According to DFT-r2SCAN, orthorhombic YBiMoO6 in Pca2_1 has an energy of formation of -2.46 eV per atom.
According to DFT-r2SCAN, orthorhombic IrPS in Pmn2_1 has an energy of formation of -0.84 eV per atom.
According to r²SCAN+rVV10, rhombohedral AgGa2O4H in R-3m has an energy of formation of -1.60 eV per atom.
According to DFT-r2SCAN, ScZr2Se4 in Cmmm has an energy of formation of -1.63 eV per atom.
According to PBE0, orthorhombic PbSi3O8 in Immm has an energy of formation of -2.05 eV per atom.
According to r²SCAN+rVV10, Y2Re2I in R-3m has an energy of formation of -0.53 eV per atom.
At the DFT-r2SCAN level, trigonal HfTaNb4 in P-3m1 shows an energy of formation of 0.04 eV per atom.
At the r²SCAN+rVV10 level, rhombohedral Pb3Bi2Te6 in R-3m shows an energy of formation of -0.39 eV per atom.